First-principles data

Crystal  Case  experiment  Functional  Calculated widest band gap in the vicinity of the Fermi level [eV]  Calculated energy separation between the highest filled and lowest empty states [eV]
zincblende ZnO  As_O, 1 in 16  undoped ZnO (zinc blende, F-43m): band gap 3.27 eV  DFT (LDA)  0.462  0.000
lithium niobite (LiNbO₂)  -  -  optB86b-vdW  1.665  1.665